Simulation summary

| Crystal | System | Theory | Remark | Average ΔE of reaction over the coverage range from zero to the present coverage [eV] |
|---|---|---|---|---|
| initially bare Ge(100), with buckled dimers (p(2×2)), after adsorbing 3.1 Br per nm² | reaction HBr(g) → Br(surface) + 1/2 H2(g), 1.28 nm² cell | rev-vdW-DF2//r2SCAN+rVV10 | r2SCAN+rVV10 missed its lab check on metals | -1.32 |